DFT results

HSE06 gives an O vacancy (charge +1; the missing O was bonded to 1 In, 1 Ga and 1 Zn; nearest metals Ga at 1.6 Å, Zn at 2.4 Å, In at 3.3 Å, Zn at 3.3 Å and Zn at 3.4 Å) in a-InGaZnO4 (low density, 5.24 g/cc) (remark: not checked against measurements; a learned potential made the glass) an energy relative to the average of the states with one more and one fewer electron (positive means this form is never stable) of 0.93 eV.
HSE06 gives an O vacancy (charge +1; the missing O was bonded to 2 In and 2 Zn; nearest metals Zn at 2.0 Å, In at 2.1 Å, In at 2.3 Å, Zn at 2.5 Å and In at 3.2 Å) in a-In–Ga–Zn–O with cation ratio In:Ga:Zn = 1:1:2 (remark: not checked against measurements; a learned potential made the glass) an energy relative to the average of the states with one more and one fewer electron (positive means this form is never stable) of 0.83 eV.
HSE06 predicts that an O vacancy (charge +1; the missing O was bonded to 4 Ga; nearest metals Ga at 1.7 Å, Ga at 2.1 Å, Ga at 2.2 Å, Ga at 2.3 Å and Ga at 3.3 Å) in amorphous-phase Ga2O3 (remark: not checked against measurements; a learned potential made the glass) has an energy relative to the average of the states with one more and one fewer electron (positive means this form is never stable) of 0.99 eV.
HSE06 predicts that an O vacancy (charge +1; the missing O was bonded to 1 In and 2 Zn; nearest metals Zn at 1.7 Å, Zn at 1.9 Å, In at 2.4 Å, In at 3.4 Å and Zn at 3.6 Å) in amorphous In-Zn-O with In:Zn = 1:1 (remark: not checked against measurements; a learned potential made the glass; it may ionize in a larger cell) has an energy relative to the average of the states with one more and one fewer electron (positive means this form is never stable) of 0.39 eV.
HSE06 gives an O vacancy (charge +1; the missing O was bonded to 1 In and 2 Ga; nearest metals Ga at 1.7 Å, In at 2.1 Å, Ga at 2.3 Å, Ga at 3.2 Å and Ga at 3.7 Å) in amorphous In-Ga-Zn oxide (In:Ga:Zn = 2:3:1) (remark: not checked against measurements; a learned potential made the glass) an energy relative to the average of the states with one more and one fewer electron (positive means this form is never stable) of 0.66 eV.
HSE06 predicts that an O vacancy (charge +1; the missing O was bonded to 2 In and 1 Ga; nearest metals Ga at 1.7 Å, In at 2.2 Å, In at 2.4 Å, Ga at 3.2 Å and Zn at 3.4 Å) in a-In–Ga–Zn–O with cation ratio In:Ga:Zn = 3:1:2 (remark: not checked against measurements; a learned potential made the glass; it may ionize in a larger cell) has an energy relative to the average of the states with one more and one fewer electron (positive means this form is never stable) of 1.39 eV.
HSE06 predicts that an O vacancy (charge +1; the missing O was bonded to 1 In and 2 Ga; nearest metals In at 1.7 Å, Ga at 2.0 Å, Ga at 2.0 Å, Ga at 3.6 Å and Ga at 3.8 Å) in amorphous In-Ga-Zn oxide (In:Ga:Zn = 1:2:1) (remark: not checked against measurements; a learned potential made the glass) has an energy relative to the average of the states with one more and one fewer electron (positive means this form is never stable) of 0.73 eV.
HSE06 gives an O vacancy (charge +1; the missing O was bonded to 2 Ga and 2 Zn; nearest metals Ga at 1.8 Å, Zn at 2.2 Å, Zn at 2.4 Å, Ga at 3.0 Å and Zn at 3.1 Å) in a-In–Ga–Zn–O with cation ratio In:Ga:Zn = 1:3:6 (remark: not checked against measurements; a learned potential made the glass; it may ionize in a larger cell) an energy relative to the average of the states with one more and one fewer electron (positive means this form is never stable) of 0.44 eV.
HSE06 predicts that an O vacancy (charge +1; the missing O was bonded to 2 Ga and 1 Zn; nearest metals Ga at 1.8 Å, Zn at 2.1 Å, Ga at 2.6 Å, Zn at 3.2 Å and Ga at 3.5 Å) in amorphous Ga-Zn-O with Ga:Zn = 1:1 (remark: not checked against measurements; a learned potential made the glass) has an energy relative to the average of the states with one more and one fewer electron (positive means this form is never stable) of 0.63 eV.
HSE06 predicts that an O vacancy holding one H (charge 0; as H on metal; the missing O was bonded to 2 Ga and 1 Zn; nearest metals Zn at 1.8 Å, Ga at 1.8 Å, Ga at 2.4 Å, Ga at 3.0 Å and Ga at 3.3 Å) in amorphous Ga-Zn oxide (Ga:Zn = 2:1) (remark: not checked against measurements; a learned potential made the glass) has an energy relative to the average of the states with one more and one fewer electron (positive means this form is never stable) of 0.84 eV.
HSE06 gives an O vacancy holding one H (charge 0; as H on metal; the missing O was bonded to 1 In and 3 Ga; nearest metals Ga at 1.9 Å, Ga at 2.1 Å, In at 2.3 Å, Ga at 2.3 Å and In at 3.5 Å) in amorphous In-Ga-O with In:Ga = 1:5 (remark: not checked against measurements; a learned potential made the glass; it may ionize in a larger cell) an energy relative to the average of the states with one more and one fewer electron (positive means this form is never stable) of 0.73 eV.
HSE06 predicts that an O vacancy (charge +1; the missing O was bonded to 1 In and 2 Ga; nearest metals Ga at 1.8 Å, Ga at 1.8 Å, In at 2.5 Å, Ga at 3.0 Å and Zn at 3.2 Å) in a-In–Ga–Zn–O with cation ratio In:Ga:Zn = 1:3:2 (remark: not checked against measurements; a learned potential made the glass) has an energy relative to the average of the states with one more and one fewer electron (positive means this form is never stable) of 1.01 eV.
HSE06 gives an O vacancy (charge +1; the missing O was bonded to 3 In and 1 Ga; nearest metals Ga at 1.9 Å, In at 2.1 Å, In at 2.4 Å, In at 2.5 Å and In at 3.7 Å) in amorphous In-Ga-O with In:Ga = 3:1 (remark: not checked against measurements; a learned potential made the glass) an energy relative to the average of the states with one more and one fewer electron (positive means this form is never stable) of 0.99 eV.
HSE06 predicts that an O vacancy holding one H (charge 0; as H on metal; the missing O was bonded to 2 In and 1 Zn; nearest metals In at 1.8 Å, Zn at 2.0 Å, In at 2.2 Å, In at 3.5 Å and Ga at 3.5 Å) in amorphous In-Ga-Zn oxide (In:Ga:Zn = 4:2:3) (remark: not checked against measurements; a learned potential made the glass; it may ionize in a larger cell) has an energy relative to the average of the states with one more and one fewer electron (positive means this form is never stable) of 1.14 eV.
HSE06 predicts that an O vacancy holding one H (charge 0; as H on metal; the missing O was bonded to 3 Ga; nearest metals Ga at 1.7 Å, Ga at 1.8 Å, Ga at 2.0 Å, Ga at 3.2 Å and Ga at 3.5 Å) in amorphous Ga-Zn-O with Ga:Zn = 5:1 (remark: not checked against measurements; a learned potential made the glass) has an energy relative to the average of the states with one more and one fewer electron (positive means this form is never stable) of 1.03 eV.
HSE06 predicts that an O vacancy (charge +1; the missing O was bonded to 1 In and 2 Ga; nearest metals Ga at 1.7 Å, Ga at 2.2 Å, In at 2.5 Å, Ga at 3.1 Å and Ga at 3.4 Å) in a-In–Ga–Zn–O with cation ratio In:Ga:Zn = 1:4:1 (remark: not checked against measurements; a learned potential made the glass) has an energy relative to the average of the states with one more and one fewer electron (positive means this form is never stable) of 1.00 eV.